First-principles data

DFT-PBEsol gives ordered In₀.₈Ga₀.₂P(100) (Imm2, no. 44) (film 4.1 angstroms in thickness) a conduction band minimum below the vacuum level of 3.73 eV. DFT-PBEsol predicts that Ag₂GeS₃(100) (Cmc2₁, no. 36) (film 17.5 angstroms in thickness) has a conduction band minimum below the vacuum level of 4.69 eV. HSE06@PBE predicts that the (112̄0) face of thallium yttrium sulfide (TlYS₂) (R3̄m, no. 166) (film 7.9 angstroms in thickness) has a conduction band minimum below the vacuum level of 2.69 eV. PBE+D3(BJ) predicts that the (11-20) surface of LaAgO2 (R-3m) (5.7 Å film) has a conduction band minimum below the vacuum level of 1.65 eV. DFT-PBE predicts that PbSnSeTe(112̄0) (R3m, no. 160) (film 8.7 angstroms in thickness) has a conduction band minimum below the vacuum level of 3.80 eV. PBE+D3(BJ) predicts that wurtzite-derived zinc silicon nitride(010) (film 9.5 angstroms in thickness) has a conduction band minimum below the vacuum level of 3.63 eV. PBE+D3(BJ) predicts that a two-dimensional crystal of tin platinum sulfide (SnPtS₄) (C2/m, no. 12) (N = 3 layers) has a conduction band minimum below the vacuum level of 5.12 eV. HSE06@PBE gives the (010) face of indium gallium aluminum nitride (InGaAlN₃) (Cm, no. 8) (film 14.7 angstroms in thickness) a conduction band minimum below the vacuum level of 3.69 eV. PW91 predicts that a two-dimensional crystal of ordered GeS₀.₅Se₀.₅ (P2₁/m, no. 11) (N = 3 layers) has a conduction band minimum below the vacuum level of 3.62 eV. DFT (LDA) predicts that zinc-blende silicon carbide(110) (H-terminated 13.9 Å slab) has a conduction band minimum below the vacuum level of 3.60 eV. HSE06@PBE gives a two-dimensional crystal of bismuth sulfide (R3̄m, no. 166) (1-layer-thick film) a conduction band minimum below the vacuum level of 5.07 eV. DFT-PBEsol gives bismuth tantalate(110) (I4₁/amd, no. 141) (film 10.5 angstroms in thickness) a conduction band minimum below the vacuum level of 4.36 eV. rev-vdW-DF2 gives zinc-blende gallium arsenide(110) (F4̄3m, no. 216) (film 16.1 angstroms in thickness) a conduction band minimum below the vacuum level of 4.29 eV. In experiments on it, the electron affinity is 4.07 eV (single crystal, (110) face, photoelectric threshold minus gap). DFT-PBE predicts that the (100) face of tungsten titanium oxide (WTiO₄) (Imm2, no. 44) (film 4.0 angstroms in thickness) has a conduction band minimum below the vacuum level of 4.08 eV. HSE06@PBE predicts that a two-dimensional crystal of CdI2-type magnesium iodide (N = 3 layers) has a conduction band minimum below the vacuum level of 2.42 eV. DFT-PBE gives ordered Sr₀.₅Ca₀.₅H₂(100) (Pmn2₁, no. 31) (film 5.6 angstroms in thickness) a conduction band minimum below the vacuum level of 1.18 eV.